1. melt-quenched amorphous Co75Zr20P5: r2SCAN (remark: a learned potential made the glass) density 8.114 g/cm³, mean coordination 12.3, mean bond length 2.643 Å, formation energy -0.118 eV/atom
2. glassy Ge29Te41S23Se7: r2SCAN with HSE06's shift (remark: a learned potential made the glass; this method failed a lab check: Tauc gap, between like materials) calculated Tauc gap 0.825 eV
3. amorphous Si78H22 at 1.962 g/cm³: r2SCAN with HSE06's shift (remark: a learned potential made the glass; this method failed a lab check: refractive index) refractive index at 633 nm 3.582
4. glassy Si30S38Se32: r2SCAN+rVV10 (remark: a learned potential made the glass) density 2.528 g/cm³, Young's modulus 10.5 GPa, mean coordination 2.60, mean bond length 2.207 Å, formation energy -0.480 eV/atom
5. amorphous Si58Na30Ba12 oxide: r2SCAN with HSE06's shift (remark: a learned potential made the glass) calculated Tauc gap 5.82 eV, refractive index at 633 nm 1.543
6. glassy 75.5HfO2-18.1SiO2-6.4Al2O3 (mol%): r2SCAN (remark: a learned potential made the glass) static dielectric constant 14.1
7. glassy 77ZnO-23ZrO2 (mol%): r2SCAN+rVV10 (remark: a learned potential made the glass) density 5.491 g/cm³, Young's modulus 100 GPa, mean coordination of the cations 4.64, mean bond length 2.027 Å, formation energy -2.17 eV/atom
8. melt-quenched amorphous Co63Fe24B7Ta6: r2SCAN (remark: a learned potential made the glass) density 9.200 g/cm³, mean coordination 12.6, mean bond length 2.521 Å, formation energy 0.0588 eV/atom